Computed values

[r2SCAN+rVV10] monoclinic SnGe₅ (P2₁/m, #11), (001) face, film thickness: 10.1 Å, termination: H: ionisation energy = 4.5 eV
[r²SCAN] SnTe3 (P4/nmm), (100) surface, 4.4 Å film (remark: doubtful): mean density of states in a window of roughly ±0.2 eV centred on EF = 0.252 states/eV per atom
[GGA-PBEsol] cubic HfFeCoGa (F4̄3m, #216): mean density of states in a window of roughly ±0.4 eV centred on EF = 0.471 states/eV per atom
[HSE] Na2ThF6 (P321), (10-10) surface, 15.6 Å film: surface energy = 0.3 J/m²
[r²SCAN] cubic Sr₃InO (Pm3̄m, #221), Sn_In defect, 1 in every 7 substituted: lattice parameter a = 5.192 angstrom, mean dopant-site bond length (CN = 12) = 3.650 angstrom, ΔV/V (per-atom volumes) = -0.493 %
[r2SCAN+rVV10] Rb3CoH6 (Fm-3m), (110) surface, 6.0 Å film: surface energy = 0.4 J/m²
[PET-OMat-S (machine-learned potential)] tetragonal LaHfRh₂ (P4/mmm, #123), La_Hf[0] defect, 32-site supercell, all Δμ = 0 relative to the elemental phases: formation energy = 1.3 eV
[r²SCAN] tetragonal SrPdRuGe₂ (I4̄m2, #119), (100) face, 6.3 Å thick film: vacuum work function = 3.8 eV